{"compound": "otherwise clean buckled-dimer Ge(100)-p(2×2) slab with adsorbed atomic F", "system": "surface coverage 0.78 /nm²", "method": "r2SCAN+rVV10", "shortest interfacial F-Ge bond, adsorbate F to substrate Ge [angstrom]": 1.76}